Computed values

Crystal, Symmetry, System, Theory, Remark, Result, experimental value
ordered WS₁.₅Se₀.₅, #160, -, rVV10, -, calculated minimum direct band gap 1.608 eV, -
NaLaCu₂I₆, #148, -, HSE06 hybrid DFT, -, calculated minimum direct band gap 3.727 eV, -
ZnHg₃Se₂Te₂, #35, -, HSE06 hybrid DFT, -, calculated minimum direct band gap 0.320 eV, -
C₁₂H₁₀Cl₂HgN₂O₄, #2, at 1 GPa, mTASK, -, calculated minimum direct band gap 3.200 eV, -
Hf₃PtSe₈, #164, biaxially strained by -1.5% in the (0001) plane, DFT-LDA, -, calculated minimum direct band gap 1.035 eV, -
SbCl5, P63/mmc, at 0.5 GPa, DD-RSH-CAM, -, calculated minimum direct band gap 4.836 eV, -
Al₂GaP₂As, #44, -, HSE06@PBE, -, calculated minimum direct band gap 2.349 eV, -
Sr₃Mg₂Ag₂Bi₄, #164, -, SCAN0, -, calculated minimum direct band gap 0.450 eV, -
Li₄Sr₄Bi₃Sb, #107, "ε = +1.5% along [100], all other strain components zero", GLLB-SC, -, calculated minimum direct band gap 1.733 eV, -
Cd₄MgHgBe₂Te₈, #44, strained +2.4% in shear between [001] and [010], HSE06 hybrid DFT, -, calculated minimum direct band gap 1.682 eV; directional harmonic mean hole mass ⟨1/m_h*⟩⁻¹ 0.279 m0; strain energy per atom 1.397 meV/atom; τ_shear 0.593 GPa, -
CdPbF₆, #148, -, HSE06 hybrid DFT, -, calculated minimum direct band gap 3.759 eV, -
O₂BrF, #9, -, HSE06+D3, -, calculated minimum direct band gap 4.574 eV, -
Mg3ZnIn2P2N8, P1, -, r2SCANh, -, calculated minimum direct band gap 3.014 eV, -
SnSi₂O₆, #21, "+2.4% biaxial strain parallel to (001), zero out-of-plane strain", mBJ, -, calculated minimum direct band gap 5.514 eV, -
CuZnHgBS4, I-4, -, PBE0, -, calculated minimum direct band gap 2.605 eV, -
C₄H₇BrINSe₂, #9, using the C₄H₇BrINS₂ cell parameters, ωB97X, -, calculated minimum direct band gap 8.011 eV, -
C₃₈H₅₂N₂Te₂, #2, -, HSE06+D3, -, calculated minimum direct band gap 2.234 eV, -
ZrSeTe, #12, -, HSE06+D3(BJ), doubtful, calculated minimum direct band gap 0.508 eV, -
magnesium titanate perovskite, #62, -, DD-r2SCANH, -, calculated minimum direct band gap 4.482 eV, MgTiO3 (R-3): band gap = 3.7 eV (298 K)
CsRb₃Pd₂H₈, #81, at 4 GPa, SCAN, -, calculated minimum direct band gap 3.354 eV, -
WS₂ (tungsten disulfide), #187, -, DSH, -, calculated minimum direct band gap 2.434 eV, "WS2 (phase not stated): smallest direct gap = 2.06 eV (77 K, A exciton transition energy, exciton binding not added)"
ReSTe, F-43m, -, revM06, -, calculated minimum direct band gap 2.444 eV, -
C₆H₄BClF₃PO₂, #15, -, N12-SX, -, calculated minimum direct band gap 4.172 eV, -
ordered InP₀.₂As₀.₈, #44, -, HSE03, -, calculated minimum direct band gap 0.410 eV, -
SiSe₂ (silicon diselenide), #72, at 4 GPa, DSH, -, calculated minimum direct band gap 2.981 eV; median photon energy hν for optical transitions 7.299 eV, -
SrPbCr₂O₈, #119, using the SrCaCr₂O₈ cell parameters, CAM-B3LYP+SOC, -, calculated minimum direct band gap 6.476 eV; elastic stiffness c11 162.6 GPa; elastic stiffness c12 34.78 GPa; elastic stiffness c13 62.38 GPa; elastic stiffness c33 235.9 GPa; elastic stiffness c44 21.25 GPa, -
MgZn₃STe₃, #38, -1% axial strain in the [100] direction, TPSSh, -, calculated minimum direct band gap 1.254 eV, -
ordered Ge₁.₅Si₁.₅N₄, #5, -, revPBE0, -, calculated minimum direct band gap 5.587 eV, -
C9H7As3, P-1, at 4 GPa, r2SCAN+rVV10, -, calculated minimum direct band gap 0.551 eV, -
Zn₂Hg₂SSe₃, #160, -, r2SCAN meta-GGA, doubtful: the gap is so narrow that the bands may be crossed or inverted, calculated minimum direct band gap 0.041 eV, -
HgCd₂Te₃, #8, using the HgZn₂Te₃ cell parameters, HSE06 hybrid DFT, -, calculated minimum direct band gap 1.486 eV, -
K₃Tl₃H₄F₂, #5, using the Cs₃K₃H₄F₂ cell parameters, HSE12s, -, calculated minimum direct band gap 1.106 eV, -